When ZrCo$_{2}$Ni in Cmcm is calculated with r2SCAN meta-GGA, the formation enthalpy is -0.20 eV per atom.

When fergusonite holmium niobate is calculated with r2SCAN meta-GGA, the cell volume per atom is 12.1 A^3/atom.

When Cs$_{2}$GaBSe$_{4}$ in C2 is calculated with r²SCAN+rVV10, the avg. Bader vol. (Cs) is 39.0 Å3, the avg. Bader vol. (Ga) is 14.4 Å3, the avg. Bader vol. (B) is 7.1 Å3 and the avg. Bader vol. (Se) is 37.5 Å3.

We ran r2SCAN meta-GGA on Ca2ZnGa2 in C2/m and found that its incompressibility is 49 GPa.